Calculations on N on O's site near the interface of monoclinic HfO2(001) on amorphous SiO2 (0.5 Å into monoclinic HfO2 from interface 2, site bonded to 2 Hf + 1 Si) with HSE (remark: one site in one model) yield a total spin magnetic moment (q = 0) of 1 μB, a d(N–Si), shortest bond of the N atom, q = 0 of 1.763 Å, a net atomic charge on the N atom from IAO population analysis, charge state 0 of -0.74 e and a largest atomic Hirshfeld spin population, on N, charge state 0 of 0.74 μB.
Calculations on the complex formed by O replacing N and Al replacing B in hexagonal BN (at the measured lattice, charge -1, atom: B with 2 N at 1.42 to 1.44 Å and 1 O at 1.43 Å, 1.4 Å from the defect) with r²SCAN yield a net Bader charge on B in the ground state of 2.25 e and a shift in the QTAIM atomic charge of B from its value in the defect-free crystal of 0.03 e.
With DD-PBE0 on HSE06 geometries, we obtain for the complex formed by Nb replacing Hf and Ca replacing Hf in monoclinic HfO2 [P21/c, monoclinic] (charge 0, spin 1/2, about C1 symmetry, nucleus: O with 2 Hf at 2.09 to 2.21 Å and 1 Ca at 2.27 Å, with the most spin) (remark: this charge is never the stable one) an a_iso(¹⁷O) of -40.6 MHz, an A_dip(¹⁷O) (A∥ = A_iso + 2A_dip) of -122 MHz, a quadrupolar coupling constant χ of oxygen-17 of -14.8 MHz and a site spin magnetisation (Voronoi-cell integration) of 0.827 electrons.
Calculations on a Ga atom (bonded to 4 O; 3.05 Å from the defect) at interstitial H (charge -1; as H on metal; nearest metals Ga at 1.6 Å, Ga at 2.3 Å, Ga at 3.0 Å, Ga at 3.1 Å and Ga at 3.2 Å) in Ga2O3 in the amorphous phase with r²SCAN (remark: such values missed their lab check; a learned potential made the glass; usually not the lowest form at this charge) yield a ⁷¹Ga quadrupole coupling C_Q (eQV_zz/h) of 20.8 MHz and an electric-field-gradient (EFG) asymmetry η of 0.87.
Calculations on a Ga atom (bonded to 4 O at 1.84 to 1.91 Å) in a-In–Ga–Zn–O with cation ratio In:Ga:Zn = 2:3:1 (undefected host, quenched structure no. 7) with r²SCAN (remark: such values missed their lab check; a learned potential made the glass; the sign means little, as η is near 1) yield a ⁷¹Ga quadrupole coupling C_Q (eQV_zz/h) of -17.9 MHz and an electric-field-gradient (EFG) asymmetry η of 0.90.
Calculations on an In atom (neighbours O at 2.04, 2.10, 2.12, 2.13 and 2.15 Å; nearest metal In at 3.19 Å; 2.6 Å from the defect) at interstitial H (charge +1; as a hydroxyl; nearest metals In at 2.6 Å, In at 2.8 Å, In at 2.9 Å, In at 2.9 Å and In at 3.1 Å) in amorphous In-Zn-O with In:Zn = 5:1 with r²SCAN (remark: not checked against measurements; a learned potential made the glass; without the cell's charged background, about 0.2 eV higher per unit of positive charge; with the core hole its sign may differ) yield a ΔEB(In 1s, initial state) with respect to the pristine-film In average of -0.05 eV and an In 1s binding energy shift in the initial-state approximation, relative to the same atom without the defect of 0.45 eV.
With GGA-PBEsol, we obtain for the Σ5 (310)[001] symmetric tilt grain boundary in CsCl-type NiAl (stretched perpendicular to the GB plane at 0 K, in-plane lattice parameters fixed, bicrystal of 112 sites, 5.7 Å minimum width, GBs 13 Å apart, energy cutoff of 450 eV, strain measured from the undoped bicrystal length, tension taken as positive) a normal stress under 0% tensile strain of 0.1 GPa, a normal stress under 3% tensile strain of 6.6 GPa, a normal stress under 6% tensile strain of 11.6 GPa, a normal stress under 9% tensile strain of 15.6 GPa, a normal stress under 12% tensile strain of 18.9 GPa and a normal stress under 15% tensile strain of 20.9 GPa.
Calculations on the band of the Hf-Cl stretch of Cl bonded to Hf (2 modes per cell) at the reacting site after the step O-H* + HfCl4 → O-HfCl3* + HCl on α-cristobalite SiO2(101) with OSi(CH3)3 and OH surface densities of 2.4 and 2.4 nm⁻², respectively (1.6 nm² per periodic cell) with r2SCAN+rVV10 (remark: such values missed their lab check in r2SCAN+rVV10; one of several forms of this termination; the product may have lower forms; less sure, as it couples to atoms that were held) yield a mean harmonic wavenumber weighted by IR intensity of 385 cm⁻¹ and a harmonic freq. (deuterated, H → D) of 385 cm⁻¹.
Calculations on a 6-cation-layer (0001) free-standing slab of La2O3 in the hexagonal P-3m1 phase (bare surfaces, 2 × 2 lateral supercell, indices for lattice parameters 3.9, 3.9 and 6.1 Å) with r2SCAN+rVV10 (remark: not checked against measurements; the k-mesh can miss a band edge) yield an electron affinity (EA) based on the bulk conduction band edge, averaged over the top and bottom surfaces of 1.43 eV.
Calculations on the etch step (*Ge)(*GeH)2GeF + HF(g) + HF(g) → (*GeH)2GeF2 + *GeH + HF(g) (HF breaking the Ge-Ge back bond, with a second HF as the proton's relay) on hydrogen-terminated germanium (110) with one Ge-H bond per top-layer atom (A_cell = 1.36 nm²) with r2SCAN+rVV10 (remark: its k-points omit Γ, so the gap may be too wide) yield an E_HOMO (slab, before reaction, vs. vacuum) of -5.18 eV, a slab conduction band minimum (CBM) including surface states, relative to vacuum, before reaction of -3.05 eV, a slab HOMO energy vs. vacuum after reaction, with any gas-phase product removed of -5.57 eV and a vacuum-referenced energy of the slab's lowest unoccupied state after reaction and desorption of any volatile product of -3.43 eV.
With PBE0-D3(BJ)//ωB97X-D3(BJ), we obtain for the gas-phase insertion MoH2(EtCp)2 + SiF2 → MoH(SiHF2)(EtCp)2 (remark: the same calculation in ωB97M-V missed its lab check on activation energies; part of the path wasn't followed, so the barrier may be higher) an enthalpy of activation at 298 K measured from the separated reactants along the singlet path of 7.5 kJ mol⁻¹.
With HSE06-D3//r2SCAN+rVV10, we obtain for ZrCl4 on GaN(0001) with 0.75 F per top Ga atom (non-dissociative adsorption, θ = 0.95 nm⁻²) (remark: not checked against measurements; the slab has an unscreened polarization field; a bond of the surface opens) an E_slab+ads − E_slab − E_ads,free of -3.26 eV.